| Crystal | Case | Functional | Remark | log10 θ_eq of the intact molecule at 250 °C, neglecting reactions |
|---|---|---|---|---|
| amorphous SiO2 surface with an OH density of 4.1 nm⁻² | bis(cyclopentadienyl)cobalt adsorbed on a full inhibitor layer of bis(dimethylamino)dimethylsilane (bound by SiMe2(NMe2)2 + H* → SiC4H12N* + C2H7N; 2.1 per nm²), 1.45 nm² supercell, gas pressure 10 Pa | transition-state theory on rev-vdW-DF2//r2SCAN+rVV10 | not checked against measurements; one patch of a glass that a learned potential made; the slab has a lower form; with estimated vibrations | -6.4 |
| amorphous Si3N4 surface with 4.3 NH2 nm⁻² and 4.3 NH nm⁻² | methoxo(methyl)bis(methylcyclopentadienyl)hafnium adsorbed on a full inhibitor layer of acetic acid (bound by AcOH + NH2* → C2H3O2* + NH3; 4.3 per nm²), 1.16 nm² supercell, gas pressure 10 Pa | transition-state theory on HSE06-D3(BJ)//r2SCAN+rVV10 | not checked against measurements; one patch of a glass that a learned potential made; the slab has a lower form; with estimated vibrations | -7.4 |